Calculated properties

Task: estimate the r2SCAN+D3(BJ) result for ordered Sn0.5Ge0.5SSe (space group C2/m).
Answer: mean interlayer distance 6.143 angstrom